Simulation summary

DFT (r2SCAN) gives MnSi2 [P4/mmm] (remark: doubtful: differences from other cells or methods may come from unequal k-meshes, smearings or other settings; without LO-TO splitting) a highest phonon wavenumber at q = 0 (without LO–TO splitting) of 514 1/cm.
rVV10 predicts that Hf3S2Se3Te [P3m1] (ε_biax = -0.8% in the (0001) plane) (remark: without LO-TO splitting) has a highest phonon wavenumber at q = 0 (without LO–TO splitting) of 292 1/cm.
mBEEF gives Ba2H3I [P-3m1] a formation energy per atom of -1.06 eV per atom.
DFT (r2SCAN) gives ordered NiAl0.75In1.25 [P-43m] (remark: doubtful) a D(E) averaged from about 0.4 eV below to about 0.4 eV above E_F of 0.391 states/eV per atom.
DFT (PBEsol) gives ScY3C2S2 [P3m1] a formation energy per atom of -1.34 eV per atom.
DFT (LDA) predicts that BeMg3P2N6 [P1] has a hole effective mass m_h* harmonically averaged over directions of 1.254 m_0 and an energy relative to the composition-weighted average of Mg2PN3 and Be2PN3 in their Cmc21 forms of 37.91 meV atom⁻¹.
SevenNet-0+D3(BJ) (machine-learned potential) gives Hf2PbBaO6 [Imm2] a V/N of 14.5 Å^3/atom.
LAK gives pyrochlore Ta2Ca2O7 (at p = 5 GPa) a calculated E_g of 2.82 eV.